Simulation summary

Task: estimate the DFT (r2SCAN) result for Ba₃Fe₂HfO₉ (space group P3̄m1, no. 164).
Answer: spin-wave exchange stiffness D 205 meV Å² and A_ex 3.3 pJ/m

Task: estimate the DFT (r2SCAN) result for Ho on BP(001).
Answer: specific interfacial energy -0.72 J/m^2

Task: estimate the r2SCAN + spin-orbit coupling result for La₃MnFe₈ (space group R3m, no. 160).
Answer: MAE/V 0.41 MJ/m³, anisotropy energy E_ani 0.057 meV per magnetic atom, μ₀H_K 0.82 T, hardness parameter κ 0.57 and theoretical limit of the magnetic energy product (BH)_max 319 kJ/m³

Q: What does r2SCAN + spin-orbit coupling give for p-type carriers in IrS₂ (space group Pnma, no. 62) (remark: The undoped crystal's own electrons and holes change the coefficient by 10 μV/K or more up to 10¹⁸ per cm³ at 600 K and up to 10²⁰ at 900 K, and the second set's often at heavier doping and lower temperature too. Those values hang on the gap, and on giving electrons and holes the same relaxation time. r2SCAN usually makes a gap too narrow. HSE06 gives these bands a gap of 1.11 eV)?
A: The maximum PF/τ at room temperature is 14 ×10¹⁰ W/(m K² s), the maximum PF/τ at 600 K is 25 ×10¹⁰ W/(m K² s) and the maximum PF/τ at 900 K is 32 ×10¹⁰ W/(m K² s).

Q: What does r2SCAN with HSE06 band edges give for S on N's site in Ta3N5 (space group Cmcm) (site 8f at 0 0.05 0.12, in equilibrium with the phases into which the crystal would decompose) (remark: further charges may be stable)?
A: The formation energy (E_F = E_g/2) is 0.65 eV.

Task: estimate the DFT (r2SCAN) result for Sr8MgZn2 (space group C2/m).
Answer: magnesium electric field gradient (V_zz) -0.75 ×10²¹ V/m², EFG asymmetry parameter η at the Mg site 0.64, Mg NQCC (absolute value) 3.62 MHz, highest Mg NQR frequency 1.02 MHz, zinc electric field gradient (V_zz) 2.61 ×10²¹ V/m² and EFG asymmetry parameter η at the Zn site 0.08

Q: What does r2SCAN+rVV10 with HSE06 band edges give for antimony on the nitrogen site in Ba₃Sr₃Sb₂N₂ (space group P6₃/mmc, no. 194) (growth conditions most conducive to defect formation)?
A: The formation energy (E_F = E_g/2) is 3.37 eV.

Task: estimate the r2SCAN with HSE06 band edges result for oxygen on the selenium site in Mg₂OSe (space group Pmmn, no. 59).
Answer: (0/+) donor level above the valence band 0.18 eV

Task: estimate the HSE06 + spin-orbit coupling result for the junction between GaN and In₀.₁₂₅Al₀.₆₈₇₅Ga₀.₁₈₇₅N (substrate: GaN(101̄0)) (remark: this method failed a lab check: barrier for holes).
Answer: valence band discontinuity ΔE_v (positive if higher in GaN) 0.324 eV

Task: estimate the r2SCAN+U result for EuSi6 (space group Cmcm).
Answer: Curie–Weiss temperature 13 K

Q: What does DFT (r2SCAN) give for CaLaIrCu (space group Amm2, no. 38)?
A: The La NQCC (absolute value) is 4.97 MHz, the highest La NQR frequency is 0.955 MHz, the iridium electric field gradient (V_zz) is -32.3 ×10²¹ V/m², the EFG asymmetry parameter η at the Ir site is 0.03, the Ir NQCC (absolute value) is 637 MHz and the highest Ir NQR frequency is 319 MHz.

Task: estimate the DFT (r2SCAN) result for the 197Au Mössbauer spectrum of TbAu2Si2 (space group I4/mmm).
Answer: QS(Au) -1.28 mm/s, gold electric field gradient (V_zz) -12.1 ×10²¹ V/m² and EFG asymmetry parameter η at the Au site 0.00

Task: estimate the GW (G₀W₀@r2SCAN) result for La₂Zr₂O₇ (space group Cmc2₁, no. 36).
Answer: calculated band gap 5.78 eV

Task: estimate the r2SCAN+rVV10 result for Mg₃Ga₂Se₆ (space group R3, no. 146).
Answer: rms vibrational amplitude of magnesium in the c direction at 298 K 0.130 Å, √⟨u_⊥c²⟩ of Mg at 298 K 0.124 Å, rms vibrational amplitude of gallium in the c direction at 298 K 0.109 Å, √⟨u_⊥c²⟩ of Ga at 298 K 0.115 Å, rms vibrational amplitude of selenium in the c direction at 298 K 0.113 Å and √⟨u_⊥c²⟩ of Se at 298 K 0.118 Å

Q: What does r2SCAN with HSE06 band edges give for germanium on the boron site in orthorhombic BiB₃O₆ (under growth conditions most conducive to the defect, on the 4a site at (0.0, 0.82, 0.08))?
A: The energy of formation for net charge +1 with the electron chemical potential at the VBM is -1.25 eV.

Q: What does r2SCAN + spin-orbit coupling give for Mo2CrIr5 (space group Amm2)?
A: The MAE/V is 1.01 MJ/m³ and the anisotropy energy E_ani is 0.72 meV per magnetic atom.